First-principles data

crystal & case & method & remark & result \\
\hline
Hf(NH3)Br4(ads) → Hf(NH3)Br3(ads) + Br(ads) on HfN(100) with mixed Hf/N termination & - & harmonic transition-state theory on optB88-vdW//rev-vdW-DF2 & the same calculation in rev-vdW-DF2 missed its lab check on barriers; the program warned about an electronic state & lg(k_fwd/s⁻¹) at 200 °C 5.3; lg(k_fwd/s⁻¹) at 300 °C 6.6; lg(k_fwd/s⁻¹) at 400 °C 7.5; log10 of the reverse reaction rate per site in s⁻¹ at unit coverages and 300 °C 10.6 \\
bare Ru(0001) surface & band of the up-and-down vibration of H bonded to three Ru (one mode per cell) at the reacting site after the step aniline → NHPh* + H* (aniline dissociates at a bond to H), 1.0 nm² cell & r2SCAN+rVV10 & not checked against measurements; the product may have lower forms & out-of-plane IR intensity per cell 0.3 km/mol \\
SiGe (F-43m) with Sn on 6.25% of the Ge sites (1.5×10²¹ cm⁻³) & ordered alloy, periodic array of neutral dopants, at the undoped r2SCAN lattice, site symmetry -43m & DFT (r2SCAN) & not checked against measurements & mean nearest-neighbour distance of tin 2.533 angstrom; off-site displacement of the tin atom 0.00 angstrom; mean NN distance dNN of the replaced atom (undoped host) 2.402 angstrom \\
CuAu-type In0.5Ga0.5As & Al_i migration, an ordered alloy, path: the lowest for long-range travel within one plane, charge +3 & DFT (r2SCAN) & not checked against measurements & E_mig 1.19 eV; migration volume ΔVm = ∂Em/∂P -6.9 Å3; strain derivative of the migration barrier for biaxial strain in the (001) plane (tensile positive) 38 meV/%; min. dE_m/dε over orientations (uniaxial stress ∥ [100], tetragonal cell, tensile ε > 0) 14 meV/%; largest (most positive) strain coefficient of the migration barrier over all orientations, uniaxial tension along tetragonal [100] 24 meV/% \\